Calculated properties

Ca₇Cu₁₆MnS₁₆ in P3̄m1, element: Mn by r²SCAN, harmonic → lowest optical phonon at Γ (negative if imaginary) by r2SCAN 43 cm⁻¹, highest phonon at Γ without the LO shift by r2SCAN 349 cm⁻¹, lowest phonon among the waves that double the cell (negative if imaginary) by r2SCAN 29 cm⁻¹, most imaginary phonon (negative, or 0 if there is none) by r2SCAN 0 cm⁻¹, top of the phonon spectrum by r2SCAN 352 cm⁻¹, mean phonon frequency by r2SCAN 173 cm⁻¹
Ca2Ge7O16 in P-4b2 by r²SCAN, harmonic → lowest optical phonon at Γ (negative if imaginary) by r2SCAN 43 cm⁻¹, highest phonon at Γ without the LO shift by r2SCAN 871 cm⁻¹, lowest phonon among the waves that double the cell (negative if imaginary) by r2SCAN 34 cm⁻¹, most imaginary phonon (negative, or 0 if there is none) by r2SCAN 0 cm⁻¹, top of the phonon spectrum by r2SCAN 884 cm⁻¹, mean phonon frequency by r2SCAN 418 cm⁻¹
Hg4TeS3 in Pmn21 by r²SCAN+rVV10, harmonic → lowest optical phonon at Γ (negative if imaginary) by r2SCAN 10 cm⁻¹, highest phonon at Γ without the LO shift by r2SCAN 274 cm⁻¹, lowest phonon among the waves that double the cell (negative if imaginary) by r2SCAN 6 cm⁻¹, most imaginary phonon (negative, or 0 if there is none) by r2SCAN 0 cm⁻¹, top of the phonon spectrum by r2SCAN 276 cm⁻¹, mean phonon frequency by r2SCAN 129 cm⁻¹
InNaTe₂ in I4/mcm by r²SCAN+rVV10, harmonic → lowest optical phonon at Γ (negative if imaginary) by r2SCAN 49 cm⁻¹, highest phonon at Γ without the LO shift by r2SCAN 194 cm⁻¹, lowest phonon among the waves that double the cell (negative if imaginary) by r2SCAN 26 cm⁻¹, most imaginary phonon (negative, or 0 if there is none) by r2SCAN 0 cm⁻¹, top of the phonon spectrum by r2SCAN 199 cm⁻¹, mean phonon frequency by r2SCAN 96 cm⁻¹
AlTeY₂ in Cmcm by r²SCAN, harmonic → lowest optical phonon at Γ (negative if imaginary) by r2SCAN 56 cm⁻¹, highest phonon at Γ without the LO shift by r2SCAN 305 cm⁻¹, lowest phonon among the waves that double the cell (negative if imaginary) by r2SCAN 33 cm⁻¹, most imaginary phonon (negative, or 0 if there is none) by r2SCAN 0 cm⁻¹, top of the phonon spectrum by r2SCAN 306 cm⁻¹, mean phonon frequency by r2SCAN 149 cm⁻¹
NTaTi in P4/nmm by r²SCAN, harmonic → lowest optical phonon at Γ (negative if imaginary) by r2SCAN 98 cm⁻¹, highest phonon at Γ without the LO shift by r2SCAN 597 cm⁻¹, lowest phonon among the waves that double the cell (negative if imaginary) by r2SCAN 56 cm⁻¹, most imaginary phonon (negative, or 0 if there is none) by r2SCAN 0 cm⁻¹, top of the phonon spectrum by r2SCAN 635 cm⁻¹, mean phonon frequency by r2SCAN 326 cm⁻¹
BaO₆SrWZn in F4̄3m by r²SCAN, harmonic → lowest optical phonon at Γ (negative if imaginary) by r2SCAN -67 cm⁻¹, highest phonon at Γ without the LO shift by r2SCAN 840 cm⁻¹, lowest phonon among the waves that double the cell (negative if imaginary) by r2SCAN 37 cm⁻¹, most imaginary phonon (negative, or 0 if there is none) by r2SCAN -67 cm⁻¹, top of the phonon spectrum by r2SCAN 840 cm⁻¹
Ir₃Mg in Imm2 by r²SCAN, harmonic → lowest optical phonon at Γ (negative if imaginary) by r2SCAN 121 cm⁻¹, highest phonon at Γ without the LO shift by r2SCAN 341 cm⁻¹, lowest phonon among the waves that double the cell (negative if imaginary) by r2SCAN 72 cm⁻¹, most imaginary phonon (negative, or 0 if there is none) by r2SCAN 0 cm⁻¹, top of the phonon spectrum by r2SCAN 400 cm⁻¹, mean phonon frequency by r2SCAN 186 cm⁻¹